Calculated properties

crystal & system & method & remark & result \\
\hline
amorphous ternary oxide containing gallium and zinc in a mole ratio of 1 to 5 & O atom (of a hydroxyl; neighbours Zn at 2.01 Å (which has 4 O), Zn at 2.01 Å (4 O), Zn at 2.04 Å (4 O); H at 0.977 Å; 0.98 Å from the defect) at interstitial H (charge +1; as a hydroxyl; nearest metals Zn at 2.4 Å, Zn at 2.5 Å, Zn at 2.6 Å, Zn at 2.6 Å and Ga at 2.8 Å) & HSE06 on r2SCAN geometries & such values missed their lab check; a learned potential made the glass & ¹⁷O QCC (C_Q) -5.66 MHz; quadrupolar asymmetry 0.24 \\
amorphous ternary oxide containing gallium and zinc in a mole ratio of 1 to 1 & O atom (bonded to 2 Ga and 1 Zn; 3.04 Å from the defect) at interstitial H (charge +1; as a hydroxyl; nearest metals Ga at 2.3 Å, Zn at 2.4 Å, Zn at 2.5 Å, Ga at 2.7 Å and Ga at 2.8 Å) & HSE06 on r2SCAN geometries & such values missed their lab check; a learned potential made the glass & ¹⁷O QCC (C_Q) 4.59 MHz \\
amorphous phase of In-Ga-Zn-O with 1:4:1 cation stoichiometry & O atom (neighbours Ga at 1.90 Å (which has 5 O), Zn at 1.99 Å (3 O), In at 2.20 Å (5 O), In at 2.22 Å (5 O); 2.56 Å from the defect) at interstitial H (charge -1; as H on metal; nearest metals Zn at 1.8 Å, In at 1.9 Å, Ga at 2.9 Å, Zn at 2.9 Å and In at 3.1 Å) & r²SCAN & such values missed their lab check; a learned potential made the glass; usually not the lowest form at this charge & ¹⁷O QCC (C_Q) 3.03 MHz; quadrupolar asymmetry 0.51 \\
amorphous ternary oxide containing indium and zinc in a mole ratio of 1 to 2 & O atom (bonded to 2 In and 2 Zn; 3.01 Å from the defect) at an O vacancy (charge 0; the missing O was bonded to 1 In and 3 Zn; nearest metals Zn at 1.7 Å, Zn at 1.8 Å, In at 2.2 Å, Zn at 2.7 Å and In at 3.0 Å) & LAK on r2SCAN geometries & such values missed their lab check; a learned potential made the glass; it may ionize in a larger cell; includes a lasting rearrangement of the glass & ¹⁷O QCC (C_Q) 1.59 MHz \\
amorphous ternary oxide containing indium and gallium in a mole ratio of 3 to 1 & O atom (bonded to 2 In and 2 Ga at 1.89 to 2.27 Å), defect-free, quenched sample 7 & r²SCAN & such values missed their lab check; a learned potential made the glass & ¹⁷O QCC (C_Q) -2.32 MHz; quadrupolar asymmetry 0.59 \\
Ga2O3 in the amorphous phase & O atom (bonded to 3 Ga; 3.54 Å from the defect) at an O vacancy holding two H (charge +2; as one H on metal and a hydroxyl; the missing O was bonded to 3 Ga; nearest metals Ga at 1.9 Å, Ga at 2.3 Å, Ga at 2.5 Å, Ga at 2.7 Å and Ga at 2.9 Å) & r²SCAN & such values missed their lab check; a learned potential made the glass & ¹⁷O QCC (C_Q) 6.78 MHz; quadrupolar asymmetry 0.56 \\
amorphous phase of In-Ga-Zn-O with 2:1:3 cation stoichiometry & O atom (bonded to 2 In, 1 Ga and 1 Zn; 2.64 Å from the defect) at an O vacancy holding one H (charge +1; as H on metal; the missing O was bonded to 2 In and 1 Ga; nearest metals In at 2.1 Å, In at 2.3 Å, Ga at 2.7 Å, Zn at 3.0 Å and Ga at 3.2 Å) & HSE06 on r2SCAN geometries & such values missed their lab check; a learned potential made the glass; includes a lasting rearrangement of the glass & ¹⁷O QCC (C_Q) -3.39 MHz \\
amorphous ternary oxide containing indium and zinc in a mole ratio of 2 to 1 & O atom (bonded to 1 In and 2 Zn; to 2 In and 2 Zn without the defect; 2.96 Å from the defect) at an O vacancy holding two H (charge 0; as two H on metals; the missing O was bonded to 4 In; nearest metals In at 2.1 Å, In at 2.3 Å, In at 2.4 Å, In at 2.8 Å and Zn at 3.7 Å) & LAK on r2SCAN geometries & such values missed their lab check; a learned potential made the glass; the sign means little, as η is near 1 & ¹⁷O QCC (C_Q) -2.50 MHz \\
amorphous ternary oxide containing indium and gallium in a mole ratio of 1 to 5 & O atom (bonded to 3 Ga; 2.90 Å from the defect) at interstitial H (charge -1; as H on metal; nearest metals Ga at 1.6 Å, In at 2.0 Å, In at 3.3 Å, Ga at 3.4 Å and Ga at 3.5 Å) & HSE06 on r2SCAN geometries & such values missed their lab check; a learned potential made the glass; usually not the lowest form at this charge & ¹⁷O QCC (C_Q) 6.66 MHz \\
amorphous phase of In-Ga-Zn-O with 2:3:1 cation stoichiometry & O atom (bonded to 2 In and 2 Ga at 1.82 to 2.59 Å), defect-free, quenched sample 8 & r²SCAN & such values missed their lab check; a learned potential made the glass & ¹⁷O QCC (C_Q) -4.15 MHz; quadrupolar asymmetry 0.53 \\
amorphous In-Ga-Zn oxide (In:Ga:Zn = 3:2:1) & O atom (bonded to 3 In; 3.17 Å from the defect) at an O vacancy holding one H (charge +1; as H on metal; the missing O was bonded to 3 In and 1 Ga; nearest metals In at 2.1 Å, In at 2.3 Å, In at 2.3 Å, Ga at 2.4 Å and Ga at 3.7 Å) & HSE06 on r2SCAN geometries & such values missed their lab check; a learned potential made the glass & ¹⁷O QCC (C_Q) 4.85 MHz \\
amorphous ternary oxide containing indium and gallium in a mole ratio of 2 to 1 & O atom (bonded to 3 In and 1 Ga at 1.89 to 2.32 Å), defect-free, quenched sample 3 & r²SCAN & such values missed their lab check; a learned potential made the glass & ¹⁷O QCC (C_Q) 2.55 MHz; quadrupolar asymmetry 0.34 \\
amorphous ternary oxide containing gallium and zinc in a mole ratio of 2 to 1 & O atom (bonded to 1 Ga and 2 Zn at 1.84 to 1.96 Å), defect-free, quenched sample 5 & HSE06 on r2SCAN geometries & such values missed their lab check; a learned potential made the glass & ¹⁷O QCC (C_Q) 3.66 MHz \\
amorphous Ga-Zn oxide (Ga:Zn = 5:1) & O atom (bonded to 2 Ga and 1 Zn; 3.33 Å from the defect) at an O vacancy (charge +2; the missing O was bonded to 3 Ga and 1 Zn; nearest metals Zn at 2.3 Å, Ga at 2.4 Å, Ga at 2.5 Å, Ga at 2.6 Å and Ga at 3.2 Å) & r²SCAN & such values missed their lab check; a learned potential made the glass; includes a lasting rearrangement of the glass & ¹⁷O QCC (C_Q) 5.44 MHz; quadrupolar asymmetry 0.51 \\
amorphous ternary oxide containing indium and gallium in a mole ratio of 1 to 1 & O atom (bonded to 2 In and 1 Ga; 2.98 Å from the defect) at an O vacancy with one H 3.0 Å away (charge +1; as H on metal; the missing O was bonded to 2 In and 2 Ga; the metals nearest to the vacant site are In at 2.2 Å, Ga at 2.4 Å, Ga at 2.4 Å, In at 2.8 Å and Ga at 3.4 Å) & LAK on r2SCAN geometries & such values missed their lab check; a learned potential made the glass & ¹⁷O QCC (C_Q) -4.41 MHz \\
amorphous In-Zn oxide (In:Zn = 1:3) & O atom (bonded to 3 In and 1 Zn at 1.95 to 2.31 Å), defect-free, quenched sample 7 & r²SCAN & such values missed their lab check; a learned potential made the glass & ¹⁷O QCC (C_Q) 2.46 MHz; quadrupolar asymmetry 0.69 \\